1. Pt2HfSSe5, atomically thin sheet, -1% uniaxial strain along the shortest lattice vector: PW91 (remark: doubtful) electron affinity 4.77 eV
2. zinc(II) selenide (ZnSe), atomically thin sheet: HSE06 electron affinity 4.61 eV
3. GeSSe, atomically thin sheet, at the lattice parameters of SnSSe: RPBE (remark: doubtful) electron affinity 6.13 eV
4. MoTa2S5Se, atomically thin sheet: PBE (remark: doubtful) electron affinity 5.61 eV
5. MoW2Te2SSe3, atomically thin sheet, in-plane strain: -0.75%, biaxial: SCAN (remark: doubtful) electron affinity 3.57 eV
6. SnHf2S3Se3, atomically thin sheet, in-plane strain: -1.5%, biaxial: PBE electron affinity 5.42 eV
7. TlI, sheet, +2% biaxial strain in its plane: PBEsol electron affinity 2.69 eV
8. PtZrSe4, atomically thin sheet: PBE electron affinity 4.96 eV
9. WO2, sheet: LAK electron affinity 4.90 eV
10. tungsten telluride (WTe2), atomically thin sheet: HSE03 electron affinity 3.36 eV
11. Ba5SnO6, sheet, on the lattice of Pb5SnO6: PBE (remark: doubtful) electron affinity 1.15 eV
12. GaIn5Se6, atomically thin sheet, in-plane strain: +2.4%, biaxial: rVV10 electron affinity 4.98 eV
13. GeSb2SeTe3, sheet: LDA (remark: doubtful) electron affinity 5.12 eV
14. Bi4Te3Se3, atomically thin sheet, in-plane strain: +0.75%, biaxial: r²SCAN+D3(BJ) electron affinity 4.83 eV
15. InSbTe3, atomically thin sheet, +1% uniaxial strain along the shortest lattice vector: PBEsol (remark: doubtful) electron affinity 4.48 eV
16. W3MoSe8, atomically thin sheet, in-plane strain: +3%, biaxial: LDA electron affinity 4.20 eV
17. Bi2MnTe4, atomically thin sheet, in-plane strain: +2%, biaxial: RPBE electron affinity 4.21 eV
18. Bi2STe2, atomically thin sheet: PBE (remark: doubtful) electron affinity 5.04 eV
19. germanium monoselenide (GeSe), atomically thin sheet, in-plane strain: +0.8%, biaxial: PBEsol electron affinity 3.49 eV
20. BiSbSeTe2, sheet, +1.6% uniaxial strain in its plane, at right angles to a shortest lattice vector: PBE (remark: doubtful) electron affinity 4.67 eV
21. SnSSe, atomically thin sheet, at the lattice parameters of TiSSe: HSE06 (remark: doubtful) electron affinity 4.76 eV
22. bismuth sulfide bromide (BiSBr), atomically thin sheet: rev-vdW-DF2 electron affinity 5.41 eV
23. GaTe, sheet: PBEsol electron affinity 3.62 eV
24. Co2Cl3Br3, atomically thin sheet: LDA (remark: doubtful) electron affinity 5.60 eV
25. tin(IV) sulfide (SnS2), atomically thin sheet: rev-vdW-DF2 electron affinity 5.45 eV
26. bismuth(III) sulfide (Bi2S3), atomically thin sheet: PBE electron affinity 5.64 eV
27. GST124 (GeSb2Te4), atomically thin sheet, in-plane strain: -2%, biaxial: PBE (remark: doubtful) electron affinity 3.91 eV
28. Bi2Sb4Se6Te3, atomically thin sheet, in-plane strain: -2.4%, biaxial: PBE+D3(BJ) electron affinity 4.50 eV
29. Bi2Sb4Se3Te6, atomically thin sheet, in-plane strain: +1%, biaxial: HSE06 electron affinity 4.53 eV
30. calcium bromide (CaBr2), atomically thin sheet, at the lattice parameters of PbBr2: PBE electron affinity 2.53 eV
31. Sb4SSe5, atomically thin sheet: r2SCAN electron affinity 4.73 eV
32. Pt2SSe3, atomically thin sheet, in-plane strain: +2%, biaxial: PBE (remark: doubtful) electron affinity 4.32 eV